Simulation summary

[DFT (r2SCAN)] FeCo3Ni2 (C2/m): mean density of states in a window of roughly ±0.2 eV centred on E_F = 0.876 states/eV per atom, spin polarization P close to the Fermi level = -69.32 %, largest local magnetic moment (spin contribution) = 2.874 μ_B
[DFT (PBEsol)] CaScAu4, thin (110)-oriented layer, approximately 10 Å thick: mean density of states in a window of roughly ±0.2 eV centred on E_F = 0.565 states/eV per atom
[r2SCAN+SOC] ScTi2Ga4 (I4/mmm): mean density of states in a window of roughly ±0.2 eV centred on E_F = 0.700 states/eV per atom
[DFT (PBEsol)] La3Co2Ni4 (0 1 0) (C2/m), 7.9 Å slab: mean density of states in a window of roughly ±0.2 eV centred on E_F = 0.931 states/eV per atom
[DFT (PBEsol)] Ba2NiP (11-20) (R3m), 6.1 Å slab: mean density of states in a window of roughly ±0.2 eV centred on E_F = 0.729 states/eV per atom
[DFT (PBEsol)] Mg4AgIn5 (1 1 0) (P4/mmm), 9.1 Å slab (remark: doubtful): mean density of states in a window of roughly ±0.2 eV centred on E_F = 0.506 states/eV per atom
[r2SCAN+SOC] MgIn3Sn2 (0 1 0) (Cmmm), 21.4 Å slab (remark: doubtful): mean density of states in a window of roughly ±0.2 eV centred on E_F = 0.392 states/eV per atom
[r2SCAN+rVV10] YCoGe2 (Cmcm): mean density of states in a window of roughly ±0.2 eV centred on E_F = 0.438 states/eV per atom
[DFT (r2SCAN)] TaRu2In (Fm-3m), (110) surface, 4.5 Å film (remark: doubtful): mean density of states in a window of roughly ±0.2 eV centred on E_F = 0.870 states/eV per atom
[BEEF-vdW] YZr4Ru5 (P4/mmm), (110) surface, 6.9 Å film: mean density of states in a window of roughly ±0.2 eV centred on E_F = 1.033 states/eV per atom
[DFT (r2SCAN)] TiRu5Al4 (1 1 0) (P4/mmm), 8.5 Å slab: mean density of states in a window of roughly ±0.2 eV centred on E_F = 0.800 states/eV per atom
[vdW-DF3-opt1] La2NiGaSi2 (Imm2): mean density of states in a window of roughly ±0.2 eV centred on E_F = 0.681 states/eV per atom
[DFT (r2SCAN)] Mn2AuN (R-3m): mean density of states in a window of roughly ±0.2 eV centred on E_F = 0.528 states/eV per atom, average band velocity magnitude at E_F = 3.106 10⁵ m/s, spin polarization P close to the Fermi level = -10.44 %, largest local magnetic moment (spin contribution) = 2.857 μ_B
[hybrid DFT (HSE06)] Ca2PtAu (1 1 0) (P4/mmm), 12.4 Å slab (remark: doubtful): mean density of states in a window of roughly ±0.2 eV centred on E_F = 0.338 states/eV per atom
[DFT (PBEsol)] CsCuF3 (1 0 0) (I4/mcm), 9.7 Å slab (remark: doubtful): mean density of states in a window of roughly ±0.2 eV centred on E_F = 0.225 states/eV per atom
[hybrid DFT (HSE06)] RuCuO4 (0 0 1) (P2_1/c), 10.3 Å slab: mean density of states in a window of roughly ±0.2 eV centred on E_F = 0.325 states/eV per atom
[DFT (PBEsol)] Sc3ZnAl2 (P4/mmm): mean density of states in a window of roughly ±0.2 eV centred on E_F = 0.532 states/eV per atom
[PBEsol+SOC] MnNiSe2 (P-3m1) (remark: doubtful): mean density of states in a window of roughly ±0.2 eV centred on E_F = 0.329 states/eV per atom, largest local magnetic moment (spin contribution) = 3.946 μ_B, largest absolute orbital contribution to an atom's magnetic moment = 0.083 μ_B
[DFT (r2SCAN)] MnRu3 (0 0 1) (Pmmn), 9.2 Å slab: mean density of states in a window of roughly ±0.2 eV centred on E_F = 1.031 states/eV per atom
[hybrid DFT (HSE06)] MnCo5 (1 1 0) (P4/mmm), 5.2 Å slab: mean density of states in a window of roughly ±0.2 eV centred on E_F = 0.156 states/eV per atom, spin polarization P close to the Fermi level = -3.44 %, largest local magnetic moment (spin contribution) = 4.152 μ_B
[hybrid DFT (HSE06)] PtNi2Cu3 (0 1 0) (Cm), 3.9 Å slab: mean density of states in a window of roughly ±0.2 eV centred on E_F = 0.258 states/eV per atom, largest local magnetic moment (spin contribution) = 0.990 μ_B
[vdW-DF3-opt1] PtAg3 (1 0 0) (I4/mmm), 6.1 Å slab: mean density of states in a window of roughly ±0.2 eV centred on E_F = 0.326 states/eV per atom
[hybrid DFT (HSE06)] NiV2S4 (C2/m): mean density of states in a window of roughly ±0.2 eV centred on E_F = 0.360 states/eV per atom
[rVV10] In2SSeTe (Cm), 2D sheet, 1L nanosheet: mean density of states in a window of roughly ±0.2 eV centred on E_F = 0.152 states/eV per atom